| Formula | Symmetry | Functional | Result |
|---|---|---|---|
| MnCo₂ | C2/m | r2SCAN | magnetic moment on the manganese atom 3.43 μB |
| NiI2F2 | Cmmm | r2SCAN+U+rVV10 | magnetic moment on the nickel atom 1.26 μB; magnetic moment on the fluorine atom -0.04 μB |
| CuZnPdF₆ | C2/c | r2SCAN+U | magnetic moment on the copper atom -0.79 μB; magnetic moment on the palladium atom 1.42 μB |
| Fe₄Rh₅Cu | P4/mmm | r2SCAN | magnetic moment on the copper atom 0.07 μB |
| Cu₂ScCrO₄ | P-3m1 | r2SCAN+U | magnetic moment on the chromium atom 2.53 μB |
| In₂UBr₂Cl₄ | C2/m | r2SCAN+U | magnetic moment on the uranium atom 1.90 μB |
| Rb₄ScPu₃Se₈ | R-3m | r2SCAN+rVV10 | magnetic moment on the plutonium atom 4.83 μB |
| SrCuPuS₃ | Cmcm | r2SCAN | magnetic moment on the plutonium atom 4.73 μB |
| CrWO₄ | P2₁/c | r2SCAN+U | magnetic moment on the chromium atom 2.50 μB; magnetic moment on the tungsten atom 0.52 μB |
| CaNiMnO(PO4)2 | Pnma | r2SCAN+U | magnetic moment on the nickel atom -1.70 μB; magnetic moment on the manganese atom 2.35 μB |
| TlSrMn₂Br₈ | P-3 | r2SCAN+U+rVV10 | magnetic moment on the manganese atom 4.27 μB |
| Y2Fe17N3 | P63/mmc | r2SCAN | magnetic moment on the nitrogen atom 0.03 μB |